Simulation summary

DFT (LDA) predicts that MnIr3Al2 [P4/mmm, no. 123] has a density of states within about 0.4 eV of the Fermi level of 0.442 states/eV per atom and a largest spin moment on one atom of 3.205 μB.
DFT-HSE06 gives Y5SiSe5 [P-1] a density of states within about 0.4 eV of the Fermi level of 0.190 states/eV per atom.
DFT-r2SCAN gives the point defect Zr_Ta (site 1 of 2) in HfTi2TaN4 [P3m1, no. 156] (16.7% Zr) a density of states within about 0.4 eV of the Fermi level of 0.359 states/eV per atom.
N12 gives the point defect Sn_Sb (site 2 of 3) in Ba2YPd3Sb4 [C222, no. 21] (1 in 12) a density of states within about 0.4 eV of the Fermi level of 0.415 states/eV per atom.